Q: What does harmonic transition-state theory on rev-vdW-DF2 give for the dissociation of adsorbed CH₃CH(CH₃)OH into adsorbed CH₃CH(CH₂)OH and H on CH₂CHCH₂-precovered Rh(111) (3.0 CH₂CHCH₂ per nm²) (surface cell area 1.01 nm²) (remark: this method missed its lab check on clean surfaces' barriers; may be too fast, as any rise to the separated fragments isn't counted)?
A: The log10 of the forward rate constant in s⁻¹ at 200 °C is 4.6, the log10 of the forward rate constant in s⁻¹ at 300 °C is 5.9 and the log10 of the forward rate constant in s⁻¹ at 400 °C is 6.9.

Task: estimate the harmonic transition-state theory on optB88-vdW//rev-vdW-DF2 result for the reaction Ru(cymene)(chd)* + O* → Ru(cyclo[C(CH(CH3)2)CHCHC(CH2)CHCH])(chd)* + OH* on Ru(0001) precovered with 7.5 O per nm² (1.59 nm² cell, chd: 1,3-cyclohexadiene, cymene: p-cymene) (remark: the same calculation in rev-vdW-DF2 missed its lab check on clean surfaces' barriers; includes a transfer of charge that depends on the cell, and is probably overstated; may be too fast, as any rise to the separated fragments isn't counted).
Answer: base-10 logarithm of the per-site forward rate constant in s⁻¹ at 200 °C and unit coverages -3.1, base-10 logarithm of the per-site forward rate constant in s⁻¹ at 300 °C and unit coverages -0.4 and base-10 logarithm of the per-site forward rate constant in s⁻¹ at 400 °C and unit coverages 1.5

Task: estimate the harmonic transition-state theory on rev-vdW-DF2 result for the reaction MoH2(EtCp)2* → MoH(EtCp)2* + H* on Mo(110) precovered with 9.1 O per nm² (surface cell area 1.75 nm²) (remark: this method missed its lab check on clean surfaces' barriers; an adsorbate's ring lies on the surface, and has nearly left its metal; may be too fast, as any rise to the separated fragments isn't counted).
Answer: log10 of the forward rate constant in s⁻¹ at 200 °C 10.4, log10 of the forward rate constant in s⁻¹ at 300 °C 10.8 and log10 of the forward rate constant in s⁻¹ at 400 °C 11.1

Task: estimate the harmonic transition-state theory on optB88-vdW//rev-vdW-DF2 result for the reaction cyclo[CCCHCH(O)CH]* → CHCCCHCHO* on Ir(100) (remark: the same calculation in rev-vdW-DF2 missed its lab check on barriers).
Answer: log10 of the forward rate constant in s⁻¹ at 200 °C 3.6, log10 of the forward rate constant in s⁻¹ at 300 °C 5.4, log10 of the forward rate constant in s⁻¹ at 400 °C 6.7 and log10(k_−1/s⁻¹), reverse step, T = 300 °C 0.9

Q: What does harmonic transition-state theory on r2SCAN+rVV10//rev-vdW-DF2 give for the reaction Ti(CH3)2Cp2* → Ti(cyclo[CCHCHCHCH])(CH3)2(Cp)* + H* on Si/Ti-terminated C54-TiSi2(131) (axes a < b < c) (remark: the same calculation in rev-vdW-DF2 missed its lab check on barriers)?
A: The log10 of the forward rate constant in s⁻¹ at 200 °C is 3.9, the log10 of the forward rate constant in s⁻¹ at 300 °C is 5.5, the log10 of the forward rate constant in s⁻¹ at 400 °C is 6.6 and the log10 of the reactive sticking coefficient at 300 °C is 0.0.

Task: estimate the harmonic transition-state theory on RPBE//rev-vdW-DF2 result for the reaction Hf(N(CH3)2)4(NH2)* → Hf(N(CH3)2)3(NH2)* + N(CH3)2* on Hf/N-terminated HfN(100).
Answer: log10 of the forward rate constant in s⁻¹ at 200 °C 8.1, log10 of the forward rate constant in s⁻¹ at 300 °C 9.1, log10 of the forward rate constant in s⁻¹ at 400 °C 9.7 and common logarithm of the rate constant of the back reaction in s⁻¹ per site, at 300 °C and unit coverages -1.6